DFT results

compound & symmetry & method & result \\
\hline
InRuNiZr & No. 216 & r2SCAN & unscreened plasma energy of free electrons 3.60 eV; lowest plasmon 14.22 eV; sunlight absorbed by an opaque piece 48 %; daylight through a 10 nm film 21 %; mean interband ε2 from 800 to 2500 nm 28 \\
Cs2PbS2 & P21/c & r2SCAN+rVV10 & mean electron mass 1.10 m_e \\
InMgLi$_2$ & No. 225 & r2SCAN & bulk modulus 33 GPa \\
Pm3FeO6 & Cmc21 & r2SCAN+U & site moments without 4f moments (Fe) 3.74 μB \\
V$_4$C$_2$AsS & No. 187 & r2SCAN & mean Bader charge (V) 1.40 e; mean Bader charge (C) -1.76 e; mean Bader charge (As) -0.92 e; mean Bader charge (S) -1.15 e \\
Bi$_3$Al$_2$Rb$_3$ & No. 63 & r2SCAN+rVV10 & energy above hull 0.0 meV/atom; cohesive energy 2.60 eV/atom; density 5.02 g/cm³; formation energy with spin-orbit coupling -0.376 eV/atom \\
Ni4GeSi & Pnma & r2SCAN & unscreened plasma energy of free electrons 2.95 eV; least unscreened plasma energy over polarisations 2.71 eV; lowest plasmon 19.33 eV; plasmonic quality −ε1/ε2 at 633 nm 0.04; sunlight absorbed by an opaque piece 44 %; daylight through a 10 nm film 22 % \\
Ba3Au2P4 & C2/m & r2SCAN+rVV10 & mean Bader charge (Ba) 1.29 e; mean Bader charge (Au) -0.58 e; mean Bader charge (P) -0.68 e \\
CuTi$_3$C & No. 221 & r2SCAN & interband ε2 (3 eV) 15; interband ε2 (5 eV) 8.4 \\
PaTl$_3$Br$_7$ & No. 8 & HSE06 & calculated least direct gap 3.11 eV \\
NiTiO3 & P1 & r2SCAN+U & electron density of states mass 4.7 m_e; effective density of conduction states at 300 K 2.6e+20 per cm³; distance to the next conduction band of its spin 0.06 eV; distance to the conduction bottom of the other spin 0.06 eV; hole mass 6.9 m_e; hole density of states mass 4.3 m_e \\
Co$_2$FeHf & No. 166 & r2SCAN+SOC & spin magnetisation 1.01 T \\
CoF3 & I4/mcm & r2SCAN+U shifted to the HSE06 gap & onset of direct absorption at 1 per μm 4.28 eV; calculated onset above band gap 0.13 eV; onset of direct absorption at 10 per μm 4.92 eV; direct absorption at 589 nm 0.00 per μm; efficiency of an ideal solar cell 0.5 μm thick by direct absorption 0.0 % \\
Eu2GeO4(CO3) & P-1 & r2SCAN & electron mass (at 15° from c) 24 m_e; electron mass (at 23° from [1−11]) 39 m_e \\
RhNaTe$_2$ & No. 164 & r2SCAN+rVV10 shifted to the HSE06 gap & refractive index at 589 nm (across c) 4.05; refractive index at 589 nm (along c) 2.73 \\
KN$_3$O$_4$ (KDN) & No. 14 & r2SCAN & bulk modulus 19 GPa \\